formula	space group	functional	remark	mixing enthalpy with respect to I4/mmm Ta3Te2 and I4/mmm Ta3S2 [meV/atom]
Ta6Te3S	Amm2	SevenNet-0 (machine-learned potential)	doubtful: it includes the strain energy of another functional's geometry	2.925